First-principles data

Within HSEsol, triclinic C12H4P2Se2 (P-1) (under an applied pressure of 2 GPa) is found to have a theoretical lowest direct band-gap energy E_dir of 1.135 eV.
Within r2SCAN+D3(BJ), triclinic C8H6N2O2S4 (P-1) (under an applied pressure of 3 GPa) is found to have a theoretical lowest direct band-gap energy E_dir of 1.010 eV.
orthorhombic C7Cl9N (Fdd2) was studied in HSE06+D3(BJ), where its theoretical lowest direct band-gap energy E_dir equals 4.578 eV.
MgSc2HfN4 (P2/m) was studied in HSE06 hybrid DFT, where its theoretical lowest direct band-gap energy E_dir equals 0.750 eV.
Within DD-RSH-CAM, monoclinic KSbI4 (C2/m) ((100) plane strained biaxially by -0.75%) is found to have a theoretical lowest direct band-gap energy E_dir of 2.821 eV.
monoclinic MgZn3Se4 (Cm) was studied in DFT (PBEsol), where its theoretical lowest direct band-gap energy E_dir equals 1.449 eV.
orthorhombic B4BiAsSb2 (Amm2) was studied in HLE17, where its theoretical lowest direct band-gap energy E_dir equals 0.675 eV.
monoclinic C2I4O2Pt2 (C2/c) (under biaxial strain of +1.6% in the (010) plane, other dimensions fixed) was studied in sX-LDA, where its theoretical lowest direct band-gap energy E_dir equals 2.149 eV.